Within GGA-PBEsol, SrZn3 (R-3m) (remark: without LO-TO splitting) is found to have a highest-frequency Γ mode without LO–TO splitting of 202 1/cm.
Cs4Na2PAs (P-6m2, No. 187) was studied in PET-MAD-S 1.6 (machine-learned potential) (remark: without LO-TO splitting), where its highest-frequency Γ mode without LO–TO splitting equals 155 1/cm.
Within MACE-MPA-0 (machine-learned potential), BaMgS2O8 (P-3m1) (remark: without LO-TO splitting) is found to have a highest-frequency Γ mode without LO–TO splitting of 1113 1/cm.
Within MACE-MPA-0 (machine-learned potential), Ti2Te (P63/mmc) (remark: without LO-TO splitting) is found to have a highest-frequency Γ mode without LO–TO splitting of 240 1/cm.